BaGe<sub>2</sub>O<sub>5</sub> (Cmce) | r²SCANh (remark: without LO-TO splitting) | ω<sub>max</sub>(Γ): 911 1/cm
KTiIO6 (P312) | HSE06 (remark: without LO-TO splitting) | ω<sub>max</sub>(Γ): 729 1/cm
Y<sub>2</sub>Ge<sub>2</sub>O<sub>7</sub> (P2<sub>1</sub>/c) | r²SCAN (remark: without LO-TO splitting) | ω<sub>max</sub>(Γ): 992 1/cm
SrAu2SiSe4 (C2221) | r²SCAN+rVV10 (remark: without LO-TO splitting) | ω<sub>max</sub>(Γ): 408 1/cm
CrAl<sub>3</sub>O<sub>6</sub> (R3) | r²SCAN+U (remark: without LO-TO splitting) | ω<sub>max</sub>(Γ): 741 1/cm
AgHg2BS4 (Pmn21) | r²SCANh (remark: without LO-TO splitting) | ω<sub>max</sub>(Γ): 639 1/cm
Hf<sub>3</sub>Ca<sub>2</sub>O<sub>8</sub> (C2/m) | r²SCAN (remark: without LO-TO splitting) | ω<sub>max</sub>(Γ): 660 1/cm
Li5Fe5Cr2O12 (C2) | r²SCAN+U (remark: without LO-TO splitting) | ω<sub>max</sub>(Γ): 640 1/cm